DFT results

(001) tetragonal GeHfS surface (P4/nmm), slab: large | the study of adsorption in BEEF-vdW (on RPBE's structures) | BEEF-vdW error estimate for E_ads(H): 0.11 eV